First-principles data

As2 Ga3 In3 N4 (Cm, monoclinic), neutral In antisite on the Ga site (next to 4 N), 36-atom supercell, elemental reference states; PBEsol; defect formation energy: -0.07 eV